First-principles data

- Cd2PtPuO6 [C2/m]: r2SCAN+U zz component of the Cd electric-field-gradient tensor in its principal axis system -9.87 ×10²¹ V/m², (Vxx − Vyy)/Vzz at the Cd site 0.79
- LuBi(BO3)2 [R-3, No. 148]: r²SCAN electron effective mass for density of states calculations 2.5 m₀, effective conduction band density of states (300 K) 9.9e+19 per cm³, energy difference between the first and second conduction bands 0.54 eV, effective hole mass 2.1 m₀, hole DOS mass mdh 6.7 m₀, hole effective density of states (Nv) at 300 K 4.3e+20 per cm³
- LaRu2Sb2 [I4/mmm]: r²SCAN formation energy from the elements -0.60 eV atom⁻¹
- LaNi2 [P6/mmm, No. 191]: r²SCAN interband ε2 at 3 eV 15, interband ε2 at 5 eV 5.0